Simulation summary

crystal & space group & theory & result & experiment \\
\hline
Mg$_6$Rh$_5$Au & #65 & r2SCAN & computed band gap with spin-orbit coupling 0.00 eV & - \\
Tutton's salt K$_2$Fe(SO$_4$)$_2$·6H$_2$O & - & r2SCAN+U & energy above hull 0.0 meV/atom; density 2.20 g/cm³ & density 2.169 g/cm³ (monoclinic) \\
KNa$_2$MnS$_4$ & #121 & r2SCAN+rVV10 & computed least direct gap 1.18 eV & - \\
V$_{12}$RuGe$_3$ & #47 & r2SCAN & electrons per atom (filled shells, Ge 4p) 3.3; band centre from the Fermi level (filled shells, Ge 4p) -3.76 eV & - \\
Cs$_3$CoCl$_7$ & #14 & r2SCAN+U+rVV10 & magnetic moment 0.1 μB/atom & - \\
Li$_4$Cu$_3$AcF$_{12}$ & #204 & HSE06 & computed gap of one spin 6.86 eV & - \\
YB & #63 & r2SCAN+rVV10 & nearest neighbours (B–B) 1.70 Å; nearest neighbours (Y–B) 2.61 Å & - \\
FeCo8Ir2 & C2/m & r2SCAN & mean Bader charge (Fe) 0.31 e; mean Bader charge (Co) 0.13 e; mean Bader charge (Ir) -0.67 e & - \\
Sr2AgGaN & P21/m & r2SCAN & electrons per atom (filled shells, Ag 4d) 9.8; band centre from the Fermi level (filled shells, Ag 4d) -5.00 eV; electrons per atom (filled shells, Ga 4s) 1.4; band centre from the Fermi level (filled shells, Ga 4s) -5.62 eV; electrons per atom (filled shells, Ga 4p) 2.0; band centre from the Fermi level (filled shells, Ga 4p) -2.57 eV & - \\
Ti$_3$ZnGa$_4$ & #53 & r2SCAN & nearest neighbours (Ti–Ga) 2.72 Å; nearest neighbours (Zn–Ga) 2.76 Å & - \\
ZnNiAu$_2$O$_6$ & #15 & r2SCAN+U & spin polarisation at Fermi level 99 % & - \\
NaBaSbSe$_3$ & #14 & r2SCAN+rVV10 & mean Bader charge (Na) 0.85 e; mean Bader charge (Ba) 1.46 e; mean Bader charge (Sb) 0.86 e; mean Bader charge (Se) -1.06 e & - \\
Ca$_3$Hf$_3$WN$_8$ & #166 & r2SCAN & bulk modulus 172 GPa & - \\
SrCuBiSb & #129 & r2SCAN+rVV10 & unscreened plasma energy of free electrons 5.20 eV; least unscreened plasma energy over polarisations 1.97 eV; lowest plasmon 2.44 eV; width of clear window above plasmon 0.00 eV; plasmonic quality −ε1/ε2 at 633 nm 0.27; sunlight absorbed by an opaque piece 40 % & - \\
BaMg5Cu2 & Immm & r2SCAN & elastic constant (C44) 15.2 GPa; elastic constant (C55) 17.0 GPa; elastic constant (C66) 29.5 GPa & - \\
Ba$_3$Sc$_2$HfO$_9$ & #164 & r2SCAN & shear modulus 70.3 GPa; Young's modulus 180 GPa; Poisson ratio 0.28; density 6.24 g/cm³; hydrostatic bulk modulus 138 GPa; universal anisotropy index 0.24 & - \\